| Crystal | Space group | Functional | Remark | Relative energy taking the Cm atomic ordering with 75% unlike-species pairs as zero [meV atom⁻¹] |
|---|---|---|---|---|
| NbTaCN | Pmn21, No. 31 | PW91 | doubtful: it includes the strain energy of another functional's geometry | -0.536 |